Calculated properties

Compound	Symmetry	Case	Functional	Remark	Result	measured
Zr5Te4	I4/m	(001) surface, 5.7 Å film	DFT-HSE06	-	work function 3.6 eV	-
Ga5P3As2	Imm2	(100) surface, 7.8 Å film	DFT (LDA)	doubtful: it includes the strain energy of another functional's geometry	surface formation energy 0.9 J m-2	-
Na2 O6 Te1 Ti1	R3	neutral vacancy on the tellurium sublattice, supercell size: 40 atoms	DFT-PBEsol	-	net magnetic moment of the simulation cell (spin only) 6 Bohr magnetons; largest single-site spin moment (m_max) 0.813 Bohr magnetons	-
LaCoO3	Pnma	(001) surface, 10.8 Å film	r2SCAN+rVV10	-	calculated bandgap energy 0.0 eV	bulk LaCoO3 (perovskite, R-3c): band gap = 0.5 eV (low-spin state, t2g to eg gap)
Bi1 F2 Sr2	I4/mmm	-	DFT-PBEsol	-	mean density of states in a window of roughly ±0.2 eV centred on E_F 0.144 states/eV per atom	-
breyite (CaSiO3)	P-1	Cu substituting for Ca (site 3 of 3), 1 in 6	SOGGA	-	substitutional energy 6.7 eV	-
Cd3Zn2Se2Te3	Imm2	(100) surface, 6.5 Å film	HSE12s	-	VBM depth below vacuum 5.7 eV	-
In1 Li1 O6 Pb2	R3	neutral vacancy on the lead sublattice (site 2 of 2), supercell size: 30 atoms	DFT-PBEsol	-	net magnetic moment of the simulation cell (spin only) 4 Bohr magnetons; largest single-site spin moment (m_max) 0.736 Bohr magnetons	-
Hg1 Mg1 S4 Zn2	R3m	-	DFT (LDA)	-	m_e* 0.13 m_e	-
In5 Ni1 Y3	P31m	neutral vacancy on the indium sublattice (12-fold site), 27-atom simulation cell, with respect to the elemental phases	r2SCAN+rVV10	-	energy of formation 2.0 eV	-
Ag1 Cu2 Ni1	I4/mmm	-	DFT-HSE06	doubtful: it includes the strain energy of another functional's geometry	formation enthalpy 0.2 eV atom⁻¹	-
Mn2 P2 Zr1(100) surface	I4/mmm	3.8-Å-thick slab	MACE-MPA-0 (machine-learned potential)	-	surface formation energy 1.9 J m-2	-
Ru1 Si1 Ti1	Pnma	neutral lithium interstitial, 24-atom simulation cell, with respect to the elemental phases	rMS-RPBEl	doubtful: it includes the strain energy of another functional's geometry	energy of formation 2.6 eV	-
Ta6Nb	R-3	-	DFT-r2SCAN	-	unit-cell parameter a 12.36 Å; unit-cell parameter c 2.864 Å	-
Au1 Nb1 Pd14	P4/mmm	-	HSE12	-	mean density of states in a window of roughly ±0.4 eV centred on E_F 0.572 states/eV per atom	-
RuCu2Al6	P-3m1	(10-10) surface, 10.5 Å film	DFT-PBEsol	-	work function 4.4 eV	-